DFT results

When Rh2S3 [Pbcn] is calculated with LAK, the formation energy is -0.63 eV/atom. As measured, Rh2S3 (Pbcn) has a formation enthalpy of -262.47 kJ/mol (298 K).